We ran PBEsol on Ba4ScBi3O12 (Im-3m) and found that its DOS within ~0.4 eV of EF is 0.157 states/eV per atom.
When Pb₄CdS₅ (I4/m, #87) is calculated with PBEsol, the electron effective mass m* is 0.20 mₑ.
We ran HSE06 on the La₄CoTe₂ (100) surface (I4/mmm, #139) (12.1 Å slab) and found that its DOS within ~0.2 eV of EF is 0.762 states/eV per atom.
When Mn substituting for Fe in FeCo₃PtNi₃ (R-3m, #166) (1 in every 4 substituted) is calculated with MACE-MPA-0 (machine-learned potential), the energy of substitution is -0.13 eV.
When the ordered Ba₀.₅Sr₀.₅ (10-10) surface (P-3m1, #164) (11.0 Å slab) is calculated with PBEsol, the vacuum work function is 2.47 eV.
When a (100)-oriented slab of Ba₆CaMg (~10 Å slab cut parallel to {110} of the tetragonal parent structure, with Y occupying the outermost Ca sites) is calculated with HSE06, the vacuum work function is 2.46 eV.
We ran r2SCAN+rVV10+SOC on the Y₅Sc₄Rh₄ (110) surface (I4/m, #87) (8.3 Å slab) (remark: doubtful: it includes the strain energy of another functional's geometry) and found that its E_surf is 1.36 J/m2.
We ran MS1 on Sr₂BiSbV₂O₁₀ (P1, #1) (remark: doubtful: it includes the strain energy of another functional's geometry) and found that its E_form is -2.41 eV/atom.
We ran HSE06+D3 on a two-dimensional crystal of MgAl₂Se₄ (R-3m, #166) (1L nanosheet) and found that its E_vac − E_VBM is 5.49 eV.
We ran optB88-vdW on a neutral Au monovacancy (site 4 of 5) in Au₅GaSn₄ (P1, #1) (cell size N_atoms = 30) and found that its DOS within ~0.4 eV of EF is 0.403 states/eV per atom.
We ran LDA on CoAu₂CuSn₄ (P3m1, #156) and found that its DOS within ~0.4 eV of EF is 0.510 states/eV per atom.
We ran PBEsol on ordered SrTa₀.₅Nb₀.₅O₃ (P4/mmm, #123) and found that its DOS within ~0.4 eV of EF is 0.227 states/eV per atom.
We ran vdW-DF on the (100) surface of Ru6Pt (C2/m) (8.8 Å film) (remark: doubtful: it includes the strain energy of another functional's geometry) and found that its E_surf is 2.47 J/m2.
When Sr substituting for Ti (12-fold site) in Ti5Se4 (I4/m) (1 in 15) is calculated with r²SCAN, the unit-cell edge length a is 9.856 Å, the c is 3.547 Å, the average bond length at the dopant site (12 nearest neighbors) is 2.980 Å and the atomic volume change ΔΩ/Ω0 is 5.189 %.
When Bi₅AsSb₂Se₄Te₈ (Pm, #6) is calculated with rev-vdW-DF2, the calculated bandgap is 0.35 eV.
We ran vdW-DF2 on a neutral O interstitial in Ag3PSe4 (P-43n) (32-atom cell, from the pure elements) (remark: doubtful: it includes the strain energy of another functional's geometry) and found that its defect formation enthalpy ΔHf is 0.82 eV.
When Ir substituting for Cu in CuC₂N₃ (Cmcm, #63) (25% Ir substitution) is calculated with r2SCAN+D3(BJ)-ATM (remark: doubtful: the moment doesn't fit the electron count, so bands are partly filled on this k-mesh), the total spin magnetic moment of the cell is 1.333 Bohr magnetons and the largest single-site spin moment (m_max) is 0.609 Bohr magnetons.
We ran mBEEF on the Na₂CdGeO₄ (100) surface (I-4, #82) (12.8 Å slab) and found that its E_vac − E_VBM is 6.33 eV.
When a (100)-oriented slab of Ca₂Ir₂In (about 10 Å thick, orientation given in the ordered crystal's axes, with yttrium in place of the outermost calcium) is calculated with GAM, the vacuum work function is 3.33 eV.
We ran r²SCAN on a neutral Si monovacancy in SrMgPt₂Si₂ (P-3m1, #164) (cell size N_atoms = 54) and found that its mean outward relaxation of the nearest neighbours around the defect is 0.033 Å and its maximum host-atom displacement is 0.208 Å.
When the MgRh₂Zn₂ (100) surface (P4/mbm, #127) (3.4 Å slab) is calculated with r2SCAN+SOC, the calculated bandgap is 0.00 eV.
We ran r²SCAN on the Nb₂GaC (11-20) surface (R-3m, #166) (9.4 Å slab) and found that its DOS within ~0.2 eV of EF is 0.537 states/eV per atom.
We ran PBEsol on neutral C at an interstitial site in InAuCuBi (P3m1, #156) (cell size N_atoms = 36) and found that its DOS within ~0.4 eV of EF is 0.369 states/eV per atom.
We ran HSE06 on a (100) film of BaSrAu4 (about 7 Å thick ({11-20} on the underlying hexagonal axes)) and found that its calculated bandgap is 0.00 eV.
When Zr2Pt2GaSb (Fdd2) is calculated with r²SCAN, the calculated maximum bandgap in the neighbourhood of the Fermi energy is 1.214 eV and the calculated E_gap (HOMO-LUMO) is 1.214 eV.
We ran PBEsol on K2SCl4Br2 (I4/m) and found that its hole effective mass (harmonic mean over directions) is 1.379 mₑ, its arithmetic mean of the Voigt and Reuss shear moduli is 6.65 GPa, its Young's modulus (Voigt–Reuss–Hill average) is 17.44 GPa, its C11 is 26.89 GPa and its C12 is 7.16 GPa.
When Si substituting for Sb (next to 3 Al, 1 In and 2 Sb) in In2AlSb3 (P1) (1 in 18) is calculated with r²SCAN, the DOS within ~0.4 eV of EF is 0.361 states/eV per atom.
When Ag substituting for Mg in Mg₄Pd₃In (P4/mmm, #123) (1 in every 16 substituted) is calculated with r²SCAN, the unit-cell edge length a is 4.386 Å, the c is 7.109 Å, the average bond length at the dopant site (13 nearest neighbors) is 2.948 Å and the atomic volume change ΔΩ/Ω0 is -0.228 %.
We ran HSE06 on a neutral native Si interstitial in Sc₈Si₃Te₄Se (R-3m, #166) (32-atom supercell, referenced to the pure elements) (remark: doubtful: it includes the strain energy of another functional's geometry) and found that its defect formation enthalpy ΔHf is 2.85 eV.
When the Cr₄AuGaC₂ (11-20) surface (P-6m2, #187) (4.3 Å slab) is calculated with PBEsol, the magnetization M is 0.36 μB/atom.
We ran r²SCAN on Rh substituting for Pt (site 1 of 2) in TiPt₃Te₈ (P-3m1, #164) (1 in every 12 substituted) and found that its DOS within ~0.4 eV of EF is 0.464 states/eV per atom.
We ran r²SCAN on Rh substituting for Fe in FeGa₃ (P4₂/mnm, #136) (1 in every 8 substituted) (remark: doubtful) and found that its unit-cell edge length a is 6.225 Å, its c is 6.526 Å, its average bond length at the dopant site (9 nearest neighbors) is 2.533 Å and its atomic volume change ΔΩ/Ω0 is 1.780 %.